{"formula": "dimolybdenum carbide", "sg": "P-3m1", "xc": "SG4", "resistivity times mean free path, ρλ (in the basal plane) [10⁻¹⁶ Ω m²]": 8.883, "resistivity times mean free path, ρλ (along c) [10⁻¹⁶ Ω m²]": 6.158}